Calculated properties

magnesium oxide (MgO), point defect Nb_Mg, charge +3, atom: Mg with 6 O at 2.02 to 2.19 Å, 3.1 Å from the defect; HSE06 ΔSCF on r2SCAN geometries (remark: such values missed their lab check, which had only other elements; the frozen core may make Mg's shifts 10 to 20% too large); EB(Mg 2p) − EB(Mg 2p, perfect crystal): 1.29 eV
rhombohedral lanthanum aluminate, Mg_Al–Sr_La complex, charge 0, atom: Mg with 6 O at 1.96 to 2.19 Å, part of the defect; r2SCAN ΔSCF (remark: such values missed their lab check, which had only other elements; the frozen core may make Mg's shifts 10 to 20% too large); ΔEB(Mg 2p) relative to Mg_Al (q = -1): 0.51 eV; initial-state contribution to the Mg 2p core-level shift relative to substitutional Mg on the Al site in charge state -1: 0.49 eV; final-state component of the Mg 2p CLS (vs. Mg_Al with q = -1): 0.02 eV